formula  space group  system  method  remark  result
OH overlayer on Al-terminated D023-ZrAl3(110)  -  slab area 1.47 × 10⁻¹⁴ cm² per cell  rev-vdW-DF2  lies above a mixture of thinner and denser layers in rev-vdW-DF2  work function (4.1 per nm²) 3.30 eV; mean Bader charge per adsorbate (4.1 per nm²) -0.97 e
hexagonal BN  -  Be_B–N_B center, at the measured lattice, charge 0, spin 1/2, about Cs symmetry, nucleus: Be with 3 N at 1.53 to 1.59 Å, part of the defect, 2.55 Å from the atom with the most spin  HSE06  -  isotropic ⁹Be hyperfine coupling a 1.09 MHz; axial ⁹Be hyperfine coupling b (A∥ = a + 2b) -0.50 MHz; quadrupole coupling eQVzz/h of ⁹Be 2.32 MHz; field-gradient asymmetry η 0.42; net spin on the atom (in its Voronoi cell) 0.010 electrons; net s spin on the atom (in its PAW sphere) -0.001 electrons
the gas-phase ligand exchange SnCl2 + Ga(CH3)3 → Sn(CH3)Cl + Ga(CH3)2Cl  -  -  PBE0-D3(BJ)//ωB97X-D3(BJ)  not checked against measurements  reaction enthalpy at 298 K 6.4 kJ/mol
silicon in place of an ruthenium atom in amorphous Ru50Zr50  -  averaged over sites  r2SCAN  this method missed its lab check; a learned potential made the glass; sites were chosen for an easy hop of the host's atom  activation energy of the vacancy hop relative to Ru's own (barrier difference less binding) 0.53 eV
InP (F-43m) with a substitutional mercury concentration of 1.2×10²¹ cm⁻³ (6.25% of the indium sublattice)  -  ordered neutral dopants, r2SCAN+rVV10 lattice parameters of the pristine host, spin-orbit coupling neglected  TASK on r2SCAN geometries  not checked against measurements  shift of the valence band edge on doping (aligned at the host's cores) 0.201 eV; spectral weight kept by the valence band edge 93 %; share of the valence band edge on Hg 5.9 %; shift of the conduction band edge on doping (aligned at the host's cores) 0.050 eV; spectral weight kept by the conduction band edge 100 %; share of the conduction band edge on Hg 2.8 %
α-quartz SiO2  P3221  S on O's site next to interstitial H, in its lowest form at each charge  DD-r2SCAN  not checked against measurements  transition level above valence band (+1/-1) 6.75 eV; pressure coefficient of the transition level's height above the valence band (+1/-1) 61 meV/GPa; pressure coefficient of the transition level's depth below the conduction band (+1/-1) 68 meV/GPa
a-InGaZnO (In:Ga:Zn = 5:1:3)  -  O atom (neighbours Zn at 1.98 Å (which has 4 O), In at 2.19 Å (5 O), In at 2.30 Å (4 O), In at 2.34 Å (6 O); 3.65 Å from the defect) at an O vacancy (charge 0; the missing O was bonded to 2 In and 2 Zn; nearest metals Zn at 1.5 Å, In at 1.9 Å, In at 2.0 Å, Zn at 2.9 Å and Zn at 3.5 Å)  LAK with a full core hole on r2SCAN geometries  such values missed their lab check; a learned potential made the glass; the structure isn't a minimum in HSE06  shift of the onset of the O K-edge absorption (relative to the same atom without the defect) -0.22 eV; shift of the centroid of the O K-edge absorption (relative to the same atom without the defect) 0.07 eV
Si–N bond cleavage by aqueous H2F3⁻ in the silicon nitride cluster model Si(NHSiH3)(NH2)2-NH2  -  3 added explicit waters, c(etchant) = 1 mol/L, associative path instead of the lowest path located  r2SCAN-D4/SMD//B3LYP-D4  this method missed its lab check; ωB97M-V's Si-N barriers are far below those from measured etch rates  Gibbs energy barrier at 25 °C (largest rise from the reactants or any minimum reached first) 27.3 kJ/mol
HfO2  Pca21  O_i, spin magnetic moments of 1 and 0 μB in charge states +1 and 0, respectively  HISS  one charge is never the lowest (negative U); such barriers missed their lab check, and real ones can be far lower  classical capture barrier from the configuration-coordinate curves (hole capture at charge 0) 0.00 eV; Marcus capture barrier (hole capture at charge 0) 0.01 eV
post-reaction complex of the ligand exchange GaF3 + SiH2I2 → GaF2I + SiH2FI in the gas phase  -  spin-zero state  r2SCAN-D4//ωB97X-D3(BJ)  not checked against measurements  enthalpy at 298 K relative to the separated reactants -160.8 kJ/mol
amorphous In-Ga oxide (In:Ga = 1:5)  -  Ga atom (bonded to 5 O; 3.76 Å from the defect) at interstitial H (charge -1; as H on metal; nearest metals Ga at 1.7 Å, Ga at 1.8 Å, Ga at 2.7 Å, Ga at 3.2 Å and Ga at 3.2 Å)  r2SCAN  not checked against measurements; a learned potential made the glass; usually not the lowest form at this charge; without the cell's charged background, about 0.2 eV higher per unit of positive charge; with the core hole its sign may differ  initial-state Ga 1s binding-energy shift (relative to its element's mean in the defect-free film) -0.14 eV; initial-state Ga 1s binding-energy shift (relative to the same atom without the defect) -0.09 eV
Al vacancy with added H near the amorphous Al2O3/amorphous InGaZnO4 interface  -  a-Al2O3 side of interface 1, d = 1.8 Å  TASK  one site in one model; the glass itself may hold the carrier; the passivant doesn't stay bonded at the defect; its depth differs with its charge; the same calculation in HSE06 missed its lab check  transition level above valence band of amorphous InGaZnO4 (0/-2) 0.22 eV
amorphous In-Zn mixed oxide with a molar In-to-Zn ratio of 1:5  -  Zn atom (bonded to 4 O; 2.40 Å from the defect) at interstitial H (charge -1; as a hydroxyl; nearest metals Zn at 2.4 Å, Zn at 2.4 Å, In at 2.6 Å, Zn at 2.7 Å and In at 2.9 Å)  r2SCAN  such values missed their lab check; a learned potential made the glass; it may ionize in a larger cell; metals trap two of the electrons, and in HSE06 such forms are almost never as stable as charge +1; the sign means little, as η is near 1  quadrupole coupling C_Q of ⁶⁷Zn -11.8 MHz; field-gradient asymmetry η 0.95
W  Im-3m  vacancy-assisted La migration, on the W sublattice, in a pair with one W vacancy  optB86b-vdW on r2SCAN geometries  not checked against measurements  migration barrier (in all three dimensions) 2.64 eV; top of the highest hop in which the guest moves (above the lowest guest-vacancy pair) 2.64 eV
amorphous In-Ga mixed oxide with a molar In-to-Ga ratio of 1:1  -  Ga atom (bonded to 4 O; 3.04 Å from the defect) at an O vacancy (charge +2; the missing O was bonded to 2 In and 1 Ga; nearest metals In at 2.1 Å, In at 2.7 Å, Ga at 3.0 Å, Ga at 3.0 Å and Ga at 3.2 Å)  r2SCAN  not checked against measurements; a learned potential made the glass; includes a lasting rearrangement of the glass; without the cell's charged background, about 0.2 eV higher per unit of positive charge; with the core hole its sign may differ  initial-state Ga 1s binding-energy shift (relative to its element's mean in the defect-free film) 0.10 eV; initial-state Ga 1s binding-energy shift (relative to the same atom without the defect) -0.01 eV
single sodium atom on the (110) face of copper  -  -  RPBE  the same calculation in r2SCAN+rVV10 missed its lab check on barriers  hopping diffusion barrier in the easiest direction 0.053 eV; hopping diffusion barrier in the second easiest direction 0.392 eV; barrier for exchange with a surface atom 0.574 eV
an extra Rh atom in densified amorphous SiO2  -  charge +2, mean over cells' lowest sites  r2SCAN  this method missed its lab check; the glass is a bond-switching model  distance from Rh to its nearest atom 2.09 Å
amorphous Ti48B12N40  -  melt-quenched  PBEsol  some light atoms bonded to each other; a learned potential made the glass  density of states at the Fermi level 0.43 states/(eV atom)
loss of one H atom from adsorbed HCOOH to the Mo(110) surface, leaving COOH* and H*, at a CO precoverage of 10.7 per nm²  -  slab area 1.12 × 10⁻¹⁴ cm² per cell  RPBE//rev-vdW-DF2  not checked against measurements  reaction energy (each species adsorbed separately) 0.13 eV
alpha-Al2O3  -  Hg_Al, charge 0, spin 1/2, about C1 symmetry, nucleus: O with 3 Al at 1.82 to 1.94 Å and 1 Hg at 2.08 Å, 3.0 Å from the atom with the most spin  r2SCAN on HSE06 geometries  -  net spin on the atom (in its Voronoi cell) 0.081 electrons
monoclinic ZrO2  -  C_O–Si_Zr center, charge +1, spin 1/2, on the O site with 4 Zr at a mean 2.21 Å, about C1 symmetry, nucleus: Si with 3 O at 1.64 to 1.67 Å and 1 C at 1.86 Å, part of the defect, 1.86 Å from the atom with the most spin  DD-PBE0 on HSE06 geometries  this charge is never the stable one  net spin on the atom (in its Voronoi cell) 0.026 electrons
an O vacancy with added 2 H near the interface of amorphous HfO2 on monolayer WS2  -  1.1 Å into the amorphous HfO2 from interface 1  TASK  one site in one model; shallow levels aren't counted; the passivant doesn't stay bonded at the defect; the defect moves or rebonds away from this site  stable charge with the Fermi level at the VBM of monolayer WS2 4 e; stable charge with the Fermi level at the CBM of monolayer WS2 2 e
amorphous hydrogenated silicon-rich nitride (SiN:H) with 13 atomic percent hydrogen (simulation cell Si52N56H16)  -  reaction Si-H + HBr → Si-Br + H2 of one molecule with one Si-H bond, single representative site, d(Si–H) = 1.48 Å, attacked Si coordination: 1 H + 3 N, leaving H coordination: 1 Si  r2SCAN+rVV10  this method missed its lab check on reaction energies; the glass is a bond-switching model; the molecule splits at another bond first  free energy of reaction (each gas at 1 bar, with the by-product removed to the gas, 25 °C) -0.76 eV; free energy of reaction (each gas at 1 bar, with the by-product removed to the gas, 400 °C) -0.66 eV; free energy of reaction (each gas at 1 bar, with the by-product removed to the gas, 900 °C) -0.56 eV
HfSiO4  I41/amd  Co_Hf, charge -3, spin 1, about C2v symmetry, nucleus: Hf with 8 O at 2.00 to 2.36 Å, 3.4 Å from the atom with the most spin, mean of 2 alike  HSE06  hardly checked against measurements for such a metal; the isotropic part lacks core polarization  principal ¹⁷⁷Hf hyperfine value (smallest in size) -0.65 MHz; principal ¹⁷⁷Hf hyperfine value (middle in size) -1.00 MHz; principal ¹⁷⁷Hf hyperfine value (largest in size) -1.09 MHz
dmap adsorbed on Al-terminated NiAl(100)  -  dmap: 1-dimethylamino-2-propoxide  RPBE//rev-vdW-DF2  the same calculation in rev-vdW-DF2 missed its lab check  formation energy (against CH4(g), H2O(g), NH3(g) and H2(g)) 4.29 eV
HF/Al-terminated RuAl(100) with an F precoverage of 14.9 nm⁻²  -  slab area 1.07 × 10⁻¹⁴ cm² per cell  rev-vdW-DF2  this method missed its lab check on clean surfaces; the surface itself rearranges  adsorption energy (negative if bound) -0.32 eV
a-InGaZnO (In:Ga:Zn = 3:2:1)  -  In atom (with a share of the trapped electrons; neighbours O at 2.18, 2.19 and 2.36 Å; nearest metal Zn at 3.01 Å; 2.35 Å from the defect) at an O vacancy holding one H (charge -1; as H on metal; the missing O was bonded to 4 In; nearest metals In at 1.9 Å, In at 2.1 Å, In at 2.4 Å, In at 2.9 Å and Ga at 3.5 Å)  r2SCAN ΔSCF  not checked against measurements; a learned potential made the glass; it may ionize in a larger cell; metals trap two of the electrons, and in HSE06 such forms are almost never as stable as charge +1; without the cell's charged background, about 0.2 eV higher per unit of positive charge  core-level In 3d binding-energy shift (relative to its element's mean in the defect-free film) -1.01 eV
loss of one H atom from adsorbed CH3CH2OH to the Rh(111) surface, leaving CH3CH2O* and H*, at a PF3 precoverage of 3.0 per nm²  -  slab area 1.01 × 10⁻¹⁴ cm² per cell  optB88-vdW//rev-vdW-DF2  the same calculation in rev-vdW-DF2 missed its lab check on clean surfaces' barriers  activation barrier from the adsorbed reactant 0.89 eV; reverse activation barrier from the separately adsorbed products 1.03 eV; energy of the transition state less that on the clean surface, both relative to the gas -0.13 eV
Si on Hf's site near the interface of Hf0.5Zr0.5O2/SiO2 on Si(001)  -  0.7 Å into the amorphous Hf0.5Zr0.5O2 from interface 2, the first interface of SiO2 with Hf0.5Zr0.5O2, at a site bonded to 6 O, Fermi level at the VBM of Si, against Si and hcp Hf  r2SCAN  one site in one model; not converged with the cell's size; not checked against measurements  formation energy (charge 0) 2.55 eV
bare WC(0001), ending in W  -  ordered monolayer of the carboxylic acid C11H5F17O2 (R-COOH → RCOO* + ½ H2, R = 1H,1H,2H,2H-perfluorodecyl), 2.28 molecules/nm², 1 per cell  optB88-vdW on rev-vdW-DF2 geometries  not checked against measurements; noisy by about 0.05 eV  work function of the uncoated surface 5.10 eV
amorphous Ga-Zn mixed oxide with a molar Ga-to-Zn ratio of 1:2  -  O atom (neighbours Ga at 1.92 Å (which has 4 O), Zn at 1.99 Å (4 O), Zn at 2.00 Å (4 O), Zn at 2.01 Å (4 O)), pristine, quenched model 7, 1 eV broadening, energies calibrated against the measured ZnO peak  r2SCAN with half a core hole  not checked against measurements; a learned potential made the glass  peak cross-section of the O K-edge absorption (1st of 5 peaks) 1.09 Mb; peak cross-section of the O K-edge absorption (2nd of 5 peaks) 0.96 Mb; peak cross-section of the O K-edge absorption (3rd of 5 peaks) 0.99 Mb; peak cross-section of the O K-edge absorption (4th of 5 peaks) 0.95 Mb; peak cross-section of the O K-edge absorption (5th of 5 peaks) 0.46 Mb
gaseous CoCp(CO)(N2)  -  name: carbonyl(cyclopentadienyl)(dinitrogen)cobalt  B2GP-PLYP-D3(BJ)//ωB97X-D3(BJ)  not checked against measurements; the double hybrid and the other functionals disagree; a ground state's spin is unsure  adiabatic electron affinity (the anion is in loosely held pieces) -0.66 eV